Simulation summary

[Fe(C4H3O6)(H2O)3] dissolved in water, octahedral, sextet, ligand bound by 1 alcohol O and 2 carboxyl O, protonated at alcohol O; ligand, in any protonation state: L-tartrate by B3LYP-D4/C-PCM with no outer waters => bond length from Fe to the ligand's alcohol O 1.880 Å, shortest Fe–ligand bond distance among the carboxyl O donors 2.019 angstrom, maximum bond length d(Fe–O) to the ligand's carboxyl oxygen 2.028 angstrom, shortest Fe–OH2 bond length 2.116 angstrom, d_max(Fe–OH2) 2.138 angstrom
aqueous [Fe(C3H6NO3)(H2O)4]²⁺, octahedral, sextet, ligand bound by 1 alcohol O and 1 carboxyl O, protonated at amine N; ligand, in any protonation state: L-serinate by B3LYP-D4/C-PCM with no outer waters => bond length from Fe to the ligand's alcohol O 1.840 Å, Fe–O(carboxyl) bond length 1.982 angstrom, shortest Fe–OH2 bond length 2.112 angstrom, d_max(Fe–OH2) 2.153 angstrom
aqueous species Fe(C4H4O5)(H2O)4⁺, octahedral, sextet, ligand bound by 1 alcohol O and 1 carboxyl O, protonated at carboxyl O; ligand, in any protonation state: L-malate by B3LYP-D4/C-PCM with no outer waters => bond length from Fe to the ligand's alcohol O 1.857 Å, Fe–O(carboxyl) bond length 2.003 angstrom, shortest Fe–OH2 bond length 2.097 angstrom, d_max(Fe–OH2) 2.142 angstrom